Calculated properties

| crystal | space group | system | theory | result |
|---|---|---|---|---|
| Ti9Al3C2N | P-3m1 | -3.6% biaxial strain in the (10-10) plane, other dimensions held | DFT (r2SCAN) | mean NN distance 2.181 Å; shortest N–neighbor distance in the first coordination shell 2.001 Å; largest N–ligand distance in the first coordination shell 2.044 Å |
| HgIn4As4Se | R3m | +1.5% shear strain between [0001] and [1-100] | DFT (r2SCAN) | mean NN distance 2.623 Å; shortest As–neighbor distance in the first coordination shell 2.572 Å; largest As–ligand distance in the first coordination shell 2.657 Å |
| Sr3Bi2S6 | R-3m | on the lattice of Sr3Bi2Se6 | HSE06+D3 | mean NN distance 2.927 Å; mean first-shell distance at the S site 2.980 Å |
| CuPTe3 | P42/mnm | -2.25% biaxial strain in the (001) plane, other dimensions held | DFT (r2SCAN) | mean NN distance 2.528 Å; shortest Te–neighbor distance in the first coordination shell 2.511 Å; largest Te–ligand distance in the first coordination shell 2.642 Å |
| Fe3Sn2 | R-3m | +3% uniaxial strain along [0001], other dimensions held | DFT (PBEsol) | mean NN distance 2.569 Å; shortest Sn–neighbor distance in the first coordination shell 2.627 Å; largest Sn–ligand distance in the first coordination shell 3.032 Å |
| ZnPb2F6 | I4/mmm | keeping the Ba2ZnF6 lattice | hybrid DFT (HSE06) | mean NN distance 2.266 Å; average distance from the Pb site to its 4 nearest neighbors 2.543 Å |
| NiAgIn2 | P21/m | on the lattice of NiAgSn2 | DFT (PBEsol) | mean NN distance 2.676 Å; average distance from the In site to its 12 nearest neighbors 3.032 Å |
| GeSi5 | C222 | +3% biaxial (001) strain at constant perpendicular cell length | hybrid DFT (HSE06) | mean NN distance 2.408 Å; shortest Ge–neighbor distance in the first coordination shell 2.439 Å; largest Ge–ligand distance in the first coordination shell 2.441 Å |
| Ti2YGe4 | Immm | keeping the YSc2Ge4 lattice | DFT (r2SCAN) | mean NN distance 2.668 Å; average distance from the Ti site to its 7 nearest neighbors 2.762 Å |
| carbon | R-3m | +1.2% [1-100]/[11-20] shear strain | r²SCAN+rVV10 | mean NN distance 1.412 Å; shortest C–neighbor distance in the first coordination shell 1.412 Å; largest C–ligand distance in the first coordination shell 1.423 Å |
| RuY2LiO6 | P21/c | keeping the LiLa2RuO6 lattice | DFT (r2SCAN) | mean NN distance 2.058 Å; average distance from the Y site to its 8 nearest neighbors 2.489 Å |
| stannite SnHgCu2S4 | - | -3% biaxial (001) strain at constant perpendicular cell length | DFT (r2SCAN) | mean NN distance 2.307 Å; shortest Sn–neighbor distance in the first coordination shell 2.408 Å; largest Sn–ligand distance in the first coordination shell 2.408 Å |
| NaBa3Ta2O9 | P-3m1 | +1.8% shear strain between [1-100] and [11-20] | DFT (r2SCAN) | mean NN distance 2.168 Å; shortest Na–neighbor distance in the first coordination shell 2.253 Å; largest Na–ligand distance in the first coordination shell 2.289 Å |
| CrVO4 | C2/m | on the lattice of NiVO4 | DFT (r2SCAN) | mean NN distance 1.771 Å; average distance from the Cr site to its 6 nearest neighbors 1.923 Å |
| ordered W0.75Mo0.25Se1.5Te0.5 | Pmm2 | +2.25% [010]/[001] shear strain | r²SCAN+D3(BJ) | mean NN distance 2.560 Å; shortest Se–neighbor distance in the first coordination shell 2.520 Å; largest Se–ligand distance in the first coordination shell 2.546 Å |
| Y5ScGa2O2 | Amm2 | +3% shear strain between [010] and [100] | DFT (r2SCAN) | mean NN distance 2.487 Å; shortest Y–neighbor distance in the first coordination shell 2.417 Å; largest Y–ligand distance in the first coordination shell 2.487 Å |
| Ir2RhSc3Ge3 | Amm2 | keeping the Sc3RhCo2Ge3 lattice | DFT (r2SCAN) | mean NN distance 2.565 Å; average distance from the Ir site to its 12 nearest neighbors 2.790 Å |
| Ga5Ir2Ba | Immm | +1.5% [001]/[100] shear strain | DFT (r2SCAN) | mean NN distance 2.573 Å; shortest Ba–neighbor distance in the first coordination shell 3.560 Å; largest Ba–ligand distance in the first coordination shell 4.285 Å |
| AlAsSSe3 | P1 | uniaxial strain ∥ [010]: +1.6%, transverse dimensions constant | hybrid DFT (HSE06) | mean NN distance 2.274 Å; shortest As–neighbor distance in the first coordination shell 2.190 Å; largest As–ligand distance in the first coordination shell 2.333 Å |
| alpha-quartz SiO2 | P3221 | +1.2% shear strain between [11-20] and [0001] | hybrid DFT (HSE06) | mean NN distance 1.609 Å; shortest O–neighbor distance in the first coordination shell 1.608 Å; largest O–ligand distance in the first coordination shell 1.614 Å |
| CrLiS2 | P-3m1 | keeping the LiCrSe2 lattice | DFT (PBEsol) | mean NN distance 2.537 Å; average distance from the S site to its 6 nearest neighbors 2.616 Å |
| Cu4NiSr | P-6m2 | keeping the SrPdCu4 lattice | DFT (r2SCAN) | mean NN distance 2.626 Å; average distance from the Ni site to its 6 nearest neighbors 2.543 Å |
| Sr3Fe3Si2NbO14 | P321 | 120° spin structure | DFT (PBEsol) | mean NN distance 1.847 Å |
| NbW2MoS8 | Pmm2 | +3.6% shear strain between [001] and [100] | r²SCAN+D3(BJ) | mean NN distance 2.401 Å; shortest S–neighbor distance in the first coordination shell 2.396 Å; largest S–ligand distance in the first coordination shell 2.450 Å |